| crystal | space group | case | method | remark | W 4f core-level shift relative to the perfect crystal [eV] | initial-state contribution to the W 4f core-level shift relative to the perfect crystal [eV] | final-state contribution to the W 4f core-level shift relative to the perfect crystal [eV] |
|---|---|---|---|---|---|---|---|
| 2H-WSe2 | P63/mmc | P on Se's site next to a vacancy of Se, 2H polytype, at the measured lattice, charge -1, atom: W with 1 P at 2.42 Å and 4 Se at 2.51 to 2.53 Å, 2.4 Å from the defect | r2SCAN ΔSCF | such values missed their lab check, which had only other elements | -0.57 | -0.56 | -0.01 |